First-principles data

## La3 Sn4 (Cmcm, no. 63)
DFT-r2SCAN results
computed electronic band gap: 0.00 eV

## F6 Mg1 Sn1 (R-3, no. 148)
DFT-HSE06 results
computed electronic band gap: 7.80 eV

## Cl4 Hg1 Rb2 (Ama2, no. 40)
DFT-HSE06 results
computed electronic band gap: 4.34 eV

## Au1 Rb3 S2 (R-3c, no. 167)
r2SCAN+rVV10 results
computed electronic band gap: 2.62 eV

## MgZrF6 (P312)
r2SCAN0 results
computed electronic band gap: 10.60 eV

## Be1 Cl3 Li1 (C2/m, no. 12)
r2SCAN0 results
computed electronic band gap: 8.76 eV

## Cs5 N3 Se2 (I4/mcm, no. 140)
DFT-HSE06 results
computed electronic band gap: 1.92 eV

## KCaSb (Pnma)
r2SCANh results
computed electronic band gap: 2.61 eV

## C1 Ca1 Mn1 (P42/mmc, no. 131)
DFT-r2SCAN results
computed electronic band gap: 0.00 eV

## RbBr3 (R-3m)
DFT-HSE06 results
computed electronic band gap: 3.19 eV

## Lu2 O4 Sr1 (Fd-3m, no. 227)
DFT-HSE06 results
computed electronic band gap: 4.90 eV

## Cu1 Na1 O1 (I4/mmm, no. 139)
DFT-HSE06 results
computed electronic band gap: 2.68 eV